Calculated properties

* amorphous HfO2 with 6.7 OH/nm², reaction O-H* + ZnEt2 → O-ZnEt* + C2H6 (ZnEt2 = diethylzinc), surface cell area 1.19 nm²: HSE06-D3(BJ)//r²SCAN+rVV10 (remark: r2SCAN+rVV10 missed its lab check on barriers; one patch of a glass that a learned potential made) barrier height measured from the adsorbed state 0.71 eV, apparent activation energy relative to the separated reactants -0.46 eV
* clean TiN(100) surface, reaction 2 SiC4H11O3* → SiC4H12O3* + C4H9 + SiHO3* at a full inhibitor layer of butyltrihydroxysilane (bound by Si(nBu)(OH)3 → SiC4H11O3* + ½ H2; 5.6 per nm²), surface cell area 1.78 nm²: RPBE//r²SCAN+rVV10 (remark: r2SCAN+rVV10 missed its lab check on layers' densities and losses; other bonds change too) Ea 3.09 eV